amorphous phase of InGaZnO4 (3 K/ps quench), O atom (bonded to 1 In, 1 Ga and 1 Zn at 1.89 to 2.16 Å), defect-free, melt-quenched sample 8 by HSE06 on r2SCAN geometries (remark: such values missed their lab check; a learned potential made the glass; the sign means little, as η is near 1) => quadrupole coupling C_Q of ¹⁷O 4.30 MHz
ZrN (zirconium nitride) (space group Fm-3m), Al randomly substituted for Zr, mean over directions with stationary atoms, defect-to-lattice-site ratio 12.0:100, or 24% of the zirconium positions by r2SCAN + Kubo-Greenwood on PBEsol geometries (remark: not checked against measurements) => residual resistivity 77.1 μΩ cm, residual resistivity per defect concentration 6.4 μΩ cm per % of sites
N on O's site in amorphous In-Ga-Zn oxide (In:Ga:Zn = 2:1:3) by HSE (remark: a learned potential made the glass; not checked against measurements, and a related check on crystals missed) => standard deviation over sites of the transition level (+1/-1) 0.33 eV, standard deviation over sites of the transition level above valence band (+1/-1) 0.30 eV
oxidative addition reaction [Ir(acac)] + NH3 → [IrH(acac)(NH2)] in the gas phase, acac: acetylacetonate by PW6B95-D3(BJ)//ωB97X-D3(BJ) (remark: the same calculation in ωB97M-V missed its lab check on transition metals' reaction enthalpies) => reaction enthalpy at 298 K -199.3 kJ/mol
freestanding (111)-oriented ZrO2 thin film 8 cation layers thick, cut from the ferroelectric orthorhombic Pca2_1 phase, c-axis polarization, 4 H2O added to each side of the slab, in-plane cell area 46 Å² by r2SCAN+rVV10 (remark: not checked against measurements) => mean bond length in cation layer 7 (counted from the polarization's positive face) 2.139 Å, mean bond length in cation layer 8 (counted from the polarization's positive face) 2.144 Å
gaseous Zn(CH2SiMe3)Cl, name: chloro(trimethylsilylmethyl)zinc by B2GP-PLYP-D3(BJ)//ωB97X-D3(BJ) (remark: not checked against measurements) => adiabatic ionization energy 9.15 eV, adiabatic electron affinity 0.34 eV, anion vertical detachment energy 1.38 eV
clean Ru(0001), surface Ru atom (bonded to 9 Ru, and to F of the adsorbate; level with the adsorbate-free surface's top heavy atom; one of 9 alike) beside reacted SF6 (split into F3S (on Ru) and 3 × F (on Ru)), adsorbed at a surface density of 0.99 × 10¹⁴ per cm² by r2SCAN+rVV10 (remark: other products may be lower) => shortest bond length Ru-Ru 2.55 Å, longest bond length Ru-Ru 2.78 Å, bond length Ru-F (to the adsorbate) 2.28 Å
TaC (tantalum carbide) (space group Fm-3m), under [100] uniaxial tensile stress by r²SCAN (remark: past the first instability in r2SCAN) => true tensile stress (at 7.5% tensile strain) 35.1 GPa, true tensile stress (at 10% tensile strain) 39.9 GPa, true tensile stress (at 12.5% tensile strain) 42.7 GPa, true tensile stress (at 15% tensile strain) 43.1 GPa, true tensile stress (at 17.5% tensile strain) 42.7 GPa, true tensile stress (at 20% tensile strain) 41.5 GPa
Cu self-diffusion along the Σ13 (320)[001] symmetric tilt grain boundary in fcc Cu by GGA-PBEsol (remark: the same calculation in r2SCAN missed its lab check; may depend on the cell's width) => migration barrier of the Cu vacancy (along [2-30]) 0.58 eV, migration barrier of the Cu self-interstitial (along [2-30]) 1.31 eV
HCl on AlN(0001) covered by F at three-quarters of a monolayer, counted per top Al atom, associative (non-dissociative) adsorption at 1.00 nm⁻² by rev-vdW-DF2//r2SCAN+rVV10 (remark: not checked against measurements; the slab has an unscreened polarization field; at best metastable, as a reacted form is lower in r2SCAN+rVV10; a bond of the surface opens) => adsorption energy (negative if bound) -0.98 eV
amorphous ternary oxide containing indium and gallium in a mole ratio of 1 to 5, Ga atom (neighbours O at 1.86, 1.86, 1.89 and 1.89 Å; H at 2.07 Å; nearest metal In at 2.98 Å; 2.07 Å from the defect) at interstitial H (charge 0; as H on metal; nearest metals Ga at 2.1 Å, Ga at 2.1 Å, Ga at 2.6 Å, Ga at 3.0 Å and Ga at 3.1 Å) by r²SCAN (remark: a learned potential made the glass; this form is never the stable one in HSE06) => net s spin on the atom (in its PAW sphere) -0.007 electrons, net p spin on the atom (in its PAW sphere) -0.004 electrons, net d spin on the atom (in its PAW sphere) 0.012 electrons
YPdGa2 (space group Cmcm), after r2SCAN structural relaxation, unit cell with a < c < b by GGA-PBEsol => mean Fermi velocity 5.78 ×10⁵ m/s